Calculated properties

Compound	Symmetry	Case	Theory	Remark	Formation enthalpy [eV/atom]	measured
Hf2CTe	R3m, No. 160	-	DFT-r2SCAN	-	-0.95	-
BaEuCu2Se2F2	P4mm, No. 99	1/1 superlattice	DFT-r2SCAN	doubtful: it includes the strain energy of another functional's geometry	-2.23	-
Sn2Zn2TeSSe2	P3m1, No. 156	1/1 superlattice	vdW-DF2	doubtful: it includes the strain energy of another functional's geometry	-0.37	-
LaPdGaN	P4/nmm, No. 129	-	DFT-PBEsol	-	-1.02	-
LiNaTaNbSe6	Cm, No. 8	1/1 superlattice	DFT-r2SCAN	-	-0.85	-
Nb2WAl	P4/mmm, No. 123	-	DFT (LDA)	doubtful: it includes the strain energy of another functional's geometry	-0.09	-
Cu3Si	Pmmn, No. 59	-	DFT-PBEsol	-	-0.11	Cu3Si (phase not stated): formation enthalpy = -13.6 kJ/mol
Pt2NiGa	I4/mmm, No. 139	-	SevenNet-l3i5 (machine-learned potential)	-	-0.46	-
MnIr2Co	P4/mmm, No. 123	-	r2SCAN+rVV10	doubtful	-0.17	-
Ga2BiAs	P-4m2, No. 115	-	PET-MAD-S 1.6 (machine-learned potential)	-	-0.18	-
Rb2SrCaAs2	P-4m2, No. 115	-	DFT-HSE06	-	-0.90	-
SrRh2B2	Fddd, No. 70	-	SevenNet-l3i5 (machine-learned potential)	-	-0.57	-
VPt4	I4/m, No. 87	-	MS2	doubtful: it includes the strain energy of another functional's geometry	-0.39	-
AgAuF4	Pmmn	2 + 2 superlattice	rev-vdW-DF2	-	-0.99	-
Sc6Ru4FeCo	P4/mmm, No. 123	1/1 superlattice	DFT-PBEsol	-	-0.41	-
CuAgC4N6	Amm2, No. 38	2/2 superlattice	rev-vdW-DF2	doubtful: it relaxed to a cell whose proportions differ from the given one's by over 8%	0.34	-
VWBC	Pmn21, No. 31	1/1 superlattice	r2SCAN-L	doubtful: it includes the strain energy of another functional's geometry	-0.06	-
NbPt2	Immm, No. 71	-	DFT-HSE06	doubtful: it includes the strain energy of another functional's geometry	-0.86	-
B2 RuAl	-	-	DFT-PBEsol	-	-0.62	formation enthalpy = -120 kJ/mol
TaNbN2	Pmm2	1 + 1 superlattice	DFT-PBEsol	-	-1.37	-
Cu3Ni3C2	R32	1 + 1 superlattice	TM	doubtful: it includes the strain energy of another functional's geometry	0.29	-
EuLiTeF	P4/nmm	-	DFT-PBEsol	-	-2.24	-
MoNi3Cu2Pd2	Pmm2, No. 25	1/1 superlattice	BLYP	doubtful: it includes the strain energy of another functional's geometry	0.14	-
WNi4	Immm, No. 71	-	r2SCAN-L	doubtful: it includes the strain energy of another functional's geometry	0.02	-
NiAs-type IrSn	P63/mmc, No. 194	-	MS2	doubtful: it includes the strain energy of another functional's geometry	-0.25	-
MnCoFe6Pd2Ni2	Pm, No. 6	2/2 superlattice	DFT-PBEsol	doubtful	0.04	-
Zn2SiGeP2Sb2	P1, No. 1	1/1 superlattice	DFT-r2SCAN	-	-0.15	-
Ti2Si	P4/nmm	-	DFT-r2SCAN	-	-0.66	-
La2Pd2Ga4SiGe	Pmn21, No. 31	2/2 superlattice	SevenNet-0 (machine-learned potential)	doubtful: the cells may differ in a second way, such as a distortion that only some of them made, so their differences needn't come from the stated change	-0.72	-
MoCr5AlGa	Pmm2, No. 25	1/1 superlattice	TM	doubtful: the cell isn't fully relaxed	-0.04	-
La2Ni2Sn2SiGe	Amm2, No. 38	1/1 superlattice	PET-OMat-S (machine-learned potential)	-	-0.72	-
DyH3	P63/mmc	-	DFT-PBEsol	-	-0.62	-